We ran PBE+D3(BJ) on Sn substituting for Ga (site 2 of 6) in In2Ga6TeSe7 in P3m1 (16.7% Sn) and found that its lattice parameter along the a axis is 3.874 Å, its lattice constant c is 32.84 Å, its avg. dopant–NN distance (4 neighbors) is 2.847 Å and its ΔV/V (per-atom volumes) is 1.275 %.

When Hf$_2$Zr$_2$C$_3$N in R-3m is calculated with r2SCAN, the lattice parameter along the a axis is 3.287 Å and the lattice constant c is 32.20 Å.

When Al incorporated on the Si sublattice (next to 2 Co and 2 Ni) in Co$_3$NiSi$_8$ in P-1 (1/24 substitution) is calculated with PBEsol, the lattice parameter along the a axis is 3.773 Å, the cell length b is 6.521 Å, the lattice constant c is 6.538 Å, the avg. dopant–NN distance (4 neighbors) is 2.372 Å and the ΔV/V (per-atom volumes) is 0.643 %.

We ran PBEsol on a (100) surface slab of PtSi (film thickness ~11 Å) and found that its lattice parameter along the a axis is 3.605 Å, its cell length b is 5.911 Å, its mean distance to the closest neighbouring atom is 2.396 Å and its thickness between the outermost atoms is 10.18 Å.

We ran PBE+D3(BJ) on I incorporated on the S sublattice in ordered InSe$_{0.5}$S$_{0.5}$ in R3m (1/7 substitution) and found that its lattice parameter along the a axis is 4.023 Å, its lattice constant c is 24.66 Å, its avg. dopant–NN distance (3 neighbors) is 2.994 Å and its ΔV/V (per-atom volumes) is 3.777 %.

When Sc2InAl2N5 in C2/m is calculated with PBEsol, the lattice parameter along the a axis is 10.12 Å, the cell length b is 3.101 Å, the lattice constant c is 7.606 Å, the density ρ is 5.258 g/cc, the mean distance to the closest neighbouring atom is 2.100 Å and the β (conventional cell) is 119.5 degrees.

We ran LDA on Ag incorporated on the Ru sublattice in RuNiAl$_6$ in P-6m2 (1/4 substitution) and found that its lattice parameter along the a axis is 4.215 Å, its lattice constant c is 7.593 Å, its avg. dopant–NN distance (11 neighbors) is 2.696 Å and its ΔV/V (per-atom volumes) is 1.405 %.

We ran PBEsol on KRbWCl6 in F-43m and found that its lattice parameter along the a axis is 9.763 Å.

When In incorporated on the Sn sublattice (next to 1 Au and 5 Cu) in AuCu$_3$Sn$_4$ in Cmce (dopant: In, 12.5%) is calculated with PBEsol, the lattice parameter along the a axis is 8.306 Å, the cell length b is 14.51 Å, the lattice constant c is 5.133 Å, the avg. dopant–NN distance (6 neighbors) is 2.742 Å and the ΔV/V (per-atom volumes) is -0.661 %.

We ran LDA on MgZn$_2$S$_3$ in Cm and found that its lattice parameter along the a axis is 6.592 Å, its cell length b is 11.43 Å, its lattice constant c is 6.606 Å, its density ρ is 3.557 g/cc, its mean distance to the closest neighbouring atom is 2.307 Å and its β (conventional cell) is 109.4 degrees.

We ran PBE on CrMoN2 in P-3m1 (remark: doubtful) and found that its lattice parameter along the a axis is 2.794 Å, its lattice constant c is 5.395 Å, its density ρ is 8.010 g/cc, its mean distance to the closest neighbouring atom is 2.073 Å and its avg. distance from Cr to its 6 NNs is 2.041 Å.

We ran PBE+D3(BJ) on ordered WSe$_{1.5}$Te$_{0.5}$ in P-3m1 and found that its lattice parameter along the a axis is 3.333 Å and its lattice constant c is 26.07 Å.

We ran PBEsol on Au incorporated on the Ru sublattice in HfRu in Cmmm ((110)-oriented, in-plane biaxial strain of -2%, 1 of 16 sites doped) and found that its lattice parameter along the a axis is 4.448 Å, its cell length b is 4.650 Å, its lattice constant c is 3.145 Å, its avg. dopant–NN distance (14 neighbors) is 2.975 Å and its ΔV/V (per-atom volumes) is 0.736 %.

When P incorporated on the S sublattice in zincblende ZnS (dopant: P, 12.5%) is calculated with PBE, the lattice parameter along the a axis is 5.444 Å, the avg. dopant–NN distance (4 neighbors) is 2.327 Å and the ΔV/V (per-atom volumes) is 0.225 %.

When ScTaInC in P-6m2 is calculated with PBEsol, the lattice parameter along the a axis is 3.202 Å and the lattice constant c is 14.69 Å.

We ran PBE on As substituting for C in Si7C in P-43m (1 in 4) and found that its lattice parameter along the a axis is 5.263 Å, its avg. dopant–NN distance (4 neighbors) is 2.501 Å and its ΔV/V (per-atom volumes) is 4.002 %.